DFT results

CaMo3O(PO4)3 in P21/m, No. 11
functional: r2SCAN+U
nearest neighbours (P–O): 1.51 Å
nearest neighbours (Mo–O): 1.99 Å
nearest neighbours (Ca–O): 2.47 Å

C16H12N2O5Zn in P21, No. 4
functional: r2SCAN+rVV10
nearest neighbours (H–O): 0.99 Å
nearest neighbours (H–C): 1.08 Å
nearest neighbours (C–O): 1.26 Å
nearest neighbours (N–C): 1.32 Å
nearest neighbours (C–C): 1.33 Å
nearest neighbours (Zn–O): 2.05 Å

CeFe2Al10 in Cmcm, No. 63
functional: DFT-r2SCAN
nearest neighbours (Fe–Al): 2.51 Å
nearest neighbours (Al–Al): 2.57 Å
nearest neighbours (Ce–Al): 3.13 Å

ZrNb2Ga in Cmcm, No. 63
functional: DFT-r2SCAN
nearest neighbours (Nb–Nb): 2.75 Å
nearest neighbours (Nb–Ga): 2.78 Å
nearest neighbours (Zr–Ga): 2.82 Å

Na4Pt3O8 in R-3m, No. 166
functional: DFT-r2SCAN
nearest neighbours (Pt–O): 2.03 Å
nearest neighbours (Na–O): 2.24 Å

C12H12Cl2CuN4O10 in P-1, No. 2
functional: r2SCAN+rVV10
nearest neighbours (N–H): 1.02 Å
nearest neighbours (C–H): 1.08 Å
nearest neighbours (C–O): 1.26 Å
nearest neighbours (C–N): 1.31 Å
nearest neighbours (O–Cl): 1.44 Å
nearest neighbours (Cu–O): 1.93 Å

Rb2(O2)Br in C2/m, No. 12
functional: r2SCAN+rVV10
nearest neighbours (O–O): 1.33 Å
nearest neighbours (Rb–O): 2.88 Å
nearest neighbours (Rb–Br): 3.39 Å

Pd4AlGe in Pmc21, No. 26
functional: DFT-r2SCAN
nearest neighbours (Pd–Al): 2.48 Å
nearest neighbours (Pd–Ge): 2.51 Å

Y2Ga3Ge2 in C2/m, No. 12
functional: DFT-r2SCAN
nearest neighbours (Ge–Ge): 2.47 Å
nearest neighbours (Ga–Ge): 2.67 Å
nearest neighbours (Y–Ge): 2.90 Å

C14H17FN2O2S in P21, No. 4
functional: r2SCAN+rVV10
nearest neighbours (C–H): 1.08 Å
nearest neighbours (C–O): 1.22 Å
nearest neighbours (C–F): 1.35 Å
nearest neighbours (C–N): 1.37 Å
nearest neighbours (C–C): 1.38 Å
nearest neighbours (O–S): 1.49 Å

Mn3RhS6 in R-3, No. 148
functional: DFT-r2SCAN
nearest neighbours (Mn–S): 2.40 Å
nearest neighbours (Rh–S): 2.40 Å

Zn6Ga12Al in R-3
functional: DFT-r2SCAN
nearest neighbours (Zn–Ga): 2.58 Å
nearest neighbours (Ga–Al): 2.65 Å

Sr2LaSnO in P4/mmm, No. 123
functional: r2SCAN+rVV10
nearest neighbours (La–O): 2.53 Å
nearest neighbours (Sr–O): 2.54 Å
nearest neighbours (Sr–Sn): 3.59 Å

C10H2Cl4F3NO2 in P-1, No. 2
functional: r2SCAN+rVV10
nearest neighbours (C–H): 1.09 Å
nearest neighbours (C–O): 1.21 Å
nearest neighbours (C–F): 1.34 Å
nearest neighbours (C–C): 1.38 Å
nearest neighbours (C–N): 1.40 Å
nearest neighbours (C–Cl): 1.70 Å

Mg2RuAl in P4mm
functional: DFT-r2SCAN
nearest neighbours (Ru–Al): 2.50 Å
nearest neighbours (Mg–Al): 2.71 Å

CaZnSi2 in Cmcm
functional: DFT-r2SCAN
nearest neighbours (Si–Si): 2.35 Å
nearest neighbours (Zn–Si): 2.37 Å
nearest neighbours (Ca–Si): 3.18 Å

La8PdZn2 in C2/m
functional: DFT-r2SCAN
nearest neighbours (La–Zn): 3.04 Å
nearest neighbours (La–Pd): 3.07 Å

Y2Rh5CuB2 in P4/mbm
functional: DFT-r2SCAN
nearest neighbours (Rh–B): 2.22 Å
nearest neighbours (Y–B): 2.65 Å
nearest neighbours (Rh–Cu): 2.68 Å

K2Ag2PaSe4 in C2/m, No. 12
functional: r2SCAN+rVV10
nearest neighbours (Ag–Se): 2.64 Å
nearest neighbours (Pa–Se): 2.88 Å
nearest neighbours (K–Se): 3.32 Å

NbCuGa in P21/m, No. 11
functional: DFT-r2SCAN
nearest neighbours (Cu–Ga): 2.47 Å
nearest neighbours (Nb–Ga): 2.74 Å

Sc2NiSn6 in Cmmm, No. 65
functional: DFT-r2SCAN
nearest neighbours (Ni–Sn): 2.67 Å
nearest neighbours (Sn–Sn): 2.92 Å
nearest neighbours (Sc–Sn): 3.08 Å

C28H28Br2N4O10Zn in P-1, No. 2
functional: r2SCAN+rVV10
nearest neighbours (C–Br): 1.90 Å
nearest neighbours (Zn–O): 2.10 Å

AlB2-type HfB2 in P6/mmm, No. 191
functional: DFT-r2SCAN
nearest neighbours (B–B): 1.81 Å
nearest neighbours (Hf–B): 2.51 Å

Pd2GeSi in Pmc21
functional: DFT-r2SCAN
nearest neighbours (Pd–Si): 2.42 Å
nearest neighbours (Pd–Ge): 2.49 Å